DFT results

HSE06 on r2SCAN+rVV10 geometries gives a slab model of the orthorhombic Pca21 HfO2 (001) surface (free-standing, 8 cation layers) (c as the polar axis, unpassivated, surface polarity assigned as cleaved) (remark: not checked against measurements; the film left that phase as it relaxed, and what it became depends on the search) an excess energy per surface area (mean of both faces, relative to the crystal) of 1.303 J/m², an energy relative to the bulk monoclinic (P21/c) phase of 338.8 meV per cation and a vacuum level at the polarization's positive face minus that at its negative face of 0.00 eV.